First-principles data

r2SCAN+rVV10 gives NbMnO4 (space group I4_1md) an electron density-of-states effective mass of 9.64 m_e, an effective electron mass mn* in the direction of lowest mass of 4.87 m_e, a heaviest principal electron mass of 5.24 m_e, an energy of the next band above the CBM at the same k-point, relative to the CBM of 0.14 eV, a valence-band DOS effective mass of 8.98 m_e and an effective hole mass mh* along the direction of smallest mass of 1.61 m_e.